First-principles data

At the r²SCAN level, Al₆Ga₄InN₁₂Sc in P1 shows an InGa₂Al₃N₆–ScGa₂Al₃N₆ mixing energy (Cm endmembers as reference) of -1.995 meV atom⁻¹.